Calculated properties

DFT (PBEsol) gives antifluorite K2ReBr6 (No. 225) (+1.2% biaxial strain in the (001) plane) (remark: not the ground state) a highest spin moment of any atom of 2.303 Bohr magnetons.